Formula, System, Method, Remark, Coadsorption energy E_coads of both reactant molecules (negative = bound) [eV]
β-phase Si₃N₄ (0001) surface functionalized with OH at 6.0 groups/nm² and NH at 6.0 groups/nm², "etch step (*N)SiF3 + HF(g) + H2O(g) → *NH + H2O(g) + SiF4(g) (HF breaking the last Si-N back bond, with H2O as the proton's relay; once the site has reacted with 2 HF), in-plane cell area of 1.50 nm²", HSE06-D3(BJ)//r2SCAN+rVV10 with a ωB97M-V cluster correction, "not checked against measurements; the adsorbed state has already changed a bond; the reference surface relaxed to a lower form; the surface is metastable, as it has a lower form", -1.12
hydroxylated α-quartz SiO₂(0001) (9.7 geminal silanols/nm²), "etch step (*O)2SiCl2 + HCl(g) + H2O(g) → (*O)SiCl3 + *OH + H2O(g) (HCl breaking the Si-O back bond, with H2O as the proton's relay), in-plane cell area of 1.44 nm²", HSE06-D3(BJ)//r2SCAN+rVV10, not checked against measurements; a proton is already shared or passed in the adsorbed state, -0.95
"Ge(111), with one H on each top Ge atom", "etch step (*Ge)Ge(OH)3 + H2O(g) + NH3(g) → *GeH + Ge(OH)4(g) + NH3(g) (H2O breaking the last Ge-Ge back bond, with NH3 as the proton's relay; once the site has reacted with 2 H2O), 1.25 nm² cell", r2SCAN+rVV10, not checked against measurements, -1.01